Computed values

Compound	Symmetry	Theory	Formation energy from the elements [eV per atom]
FeCr3N8	P-6m2	DFT (r2SCAN)	-0.1